Relaxed structures from a DFT study of these cases:
- perovskite SrTiO3 with 1 Bi for Sr and 1 Sc for Ti in 8 formula units; one quasi-random cell, stress-free
- perovskite BiScO3; stress-free

They can include metastable forms, forms that only their symmetry keeps from distorting, and reference structures, such as a clean host or a free molecule. Many lattices were held, and may come from another functional. Learned potentials proposed many of the starting structures, and made any amorphous part.

A crystal, started in the perovskite structure (1 Bi, 24 O, 1 Sc, 7 Sr and 7 Ti atoms), loosely relaxed in PBEsol with the lattice free:
40
Lattice="7.7769 -0.008 -0.0038 -0.008 7.876 0.0057 -0.0039 0.0057 7.8554" pbc="T T T"
O 1.948 1.884 0.017
O 5.72 1.968 0.023
O 6.056 5.949 0.027
O 3.918 6.287 1.742
Ti 5.713 5.848 1.85
Ti 1.833 2.034 1.881
Ti 5.745 1.959 1.89
O 7.72 2.295 1.901
O 2.168 3.9 1.868
O 5.542 3.987 1.931
Sc 1.921 5.905 1.919
O 3.863 1.74 2.019
O 1.569 0.099 2.149
O 6.117 0.062 2.055
O 7.647 5.796 2.377
Bi 7.705 7.603 3.677
O 1.858 2.137 3.945
O 5.813 2.07 3.939
Sr 3.809 3.88 3.913
Sr 3.794 7.868 3.871
Sr 7.704 3.863 3.966
O 2.138 5.887 3.998
O 5.499 5.946 3.962
O 7.695 6.029 5.598
O 1.984 0.064 5.812
Ti 1.861 1.921 5.789
Ti 5.771 1.917 5.795
Ti 5.733 5.867 5.812
O 5.675 0.051 5.906
O 3.833 2.104 5.859
O 5.84 3.992 5.929
Ti 1.891 5.859 5.884
O 7.713 1.987 5.99
O 1.808 3.982 5.988
O 3.835 5.872 6.169
Sr 7.71 0.034 7.721
Sr 3.807 0.065 7.72
Sr 3.819 3.859 7.756
Sr 7.707 3.919 7.769
O 1.592 6.047 7.783

A crystal, started in the perovskite structure (BiScSr7Ti7O24), loosely relaxed in PBEsol with the lattice free:
{"group": "Cm", "cell": {"a": 11.166, "b": 11.08, "c": 7.765, "beta": 90.17}, "sites": [["Bi", "2a", 0.0291, 0, 0.4932], ["O", "2a", 0.2132, 0, 0.9857], ["O", "2a", 0.2382, 0.5, 0.997], ["O", "2a", 0.2485, 0.5, 0.4977], ["O", "2a", 0.2766, 0, 0.5069], ["O", "4b", 0.0216, 0.2339, 0.9973], ["O", "4b", 0.1153, 0.1242, 0.2966], ["O", "4b", 0.1189, 0.1233, 0.7043], ["O", "4b", 0.1209, 0.374, 0.7412], ["O", "4b", 0.1232, 0.3729, 0.2538], ["O", "4b", 0.3696, 0.3737, 0.7583], ["O", "4b", 0.3713, 0.3755, 0.2371], ["O", "4b", 0.3727, 0.126, 0.7823], ["O", "4b", 0.3769, 0.132, 0.2128], ["O", "4b", 0.4763, 0.235, 0.5004], ["Sc", "2a", 0.253, 0, 0.2416], ["Sr", "2a", 0.0081, 0.5, 0.4922], ["Sr", "2a", 0.0093, 0.5, 0.9949], ["Sr", "2a", 0.4955, 0.5, 0.9907], ["Sr", "4b", 0.2521, 0.255, 0.9936], ["Sr", "4b", 0.2533, 0.2528, 0.4935], ["Ti", "2a", 0.2577, 0.5, 0.7424], ["Ti", "2a", 0.259, 0.5, 0.2449], ["Ti", "2a", 0.2616, 0, 0.7519], ["Ti", "4b", 0.002, 0.255, 0.2387], ["Ti", "4b", 0.0039, 0.2523, 0.7379]]}

A crystal, started in the perovskite structure (BiScSr7Ti7O24), relaxed in PBEsol with the lattice free:
{"group": "R3", "cell": {"a": 11.075, "c": 13.608}, "sites": [["Bi", "3a", 0, 0, 0.0299], ["O", "9b", 0.0043, 0.7694, 0.4914], ["O", "9b", 0.0058, 0.7321, 0.9882], ["O", "9b", 0.0506, 0.8887, 0.1513], ["O", "9b", 0.0704, 0.3949, 0.1712], ["O", "9b", 0.0754, 0.1667, 0.6627], ["O", "9b", 0.11, 0.4344, 0.6696], ["O", "9b", 0.1696, 0.0927, 0.8265], ["O", "9b", 0.1767, 0.0588, 0.3311], ["Sc", "3a", 0, 0, 0.2545], ["Sr", "3a", 0, 0, 0.5072], ["Sr", "9b", 0.008, 0.5015, 0.5055], ["Sr", "9b", 0.1704, 0.3423, 0.3376], ["Ti", "3a", 0, 0, 0.7573], ["Ti", "9b", 0.1645, 0.8291, 0.5902], ["Ti", "9b", 0.1708, 0.3424, 0.0874]]}

A crystal, started in the perovskite structure (BiScSr7Ti7O24), relaxed in r2SCAN+rVV10 with the lattice free:
{"group": "R3", "cell": {"a": 11.092, "c": 13.628}, "sites": [["Bi", "3a", 0, 0, 0.0307], ["O", "9b", 0.0038, 0.7674, 0.4918], ["O", "9b", 0.0053, 0.7336, 0.9888], ["O", "9b", 0.0523, 0.8907, 0.1514], ["O", "9b", 0.0715, 0.396, 0.1712], ["O", "9b", 0.0766, 0.1669, 0.6628], ["O", "9b", 0.1084, 0.4327, 0.6697], ["O", "9b", 0.1694, 0.0914, 0.8266], ["O", "9b", 0.1765, 0.0606, 0.3317], ["Sc", "3a", 0, 0, 0.2549], ["Sr", "3a", 0, 0, 0.5066], ["Sr", "9b", 0.0081, 0.502, 0.5046], ["Sr", "9b", 0.1702, 0.3418, 0.3369], ["Ti", "3a", 0, 0, 0.7571], ["Ti", "9b", 0.1649, 0.8293, 0.59], ["Ti", "9b", 0.1707, 0.3421, 0.0871]]}

A crystal, started in the perovskite structure (BiScSr7Ti7O24), relaxed in LDA with the lattice free:
{"group": "R3", "cell": {"a": 10.972, "c": 13.447}, "sites": [["Bi", "3a", 0, 0, 0.0283], ["O", "9b", 0.0048, 0.7702, 0.4919], ["O", "9b", 0.0063, 0.732, 0.9888], ["O", "9b", 0.0499, 0.8878, 0.1519], ["O", "9b", 0.0697, 0.3947, 0.1722], ["O", "9b", 0.0748, 0.1663, 0.6634], ["O", "9b", 0.1107, 0.4354, 0.6705], ["O", "9b", 0.17, 0.0933, 0.8271], ["O", "9b", 0.1766, 0.0577, 0.3313], ["Sc", "3a", 0, 0, 0.2543], ["Sr", "3a", 0, 0, 0.5059], ["Sr", "9b", 0.0082, 0.5017, 0.5048], ["Sr", "9b", 0.1708, 0.3423, 0.3367], ["Ti", "3a", 0, 0, 0.7559], ["Ti", "9b", 0.1648, 0.8295, 0.5889], ["Ti", "9b", 0.1703, 0.3412, 0.0867]]}
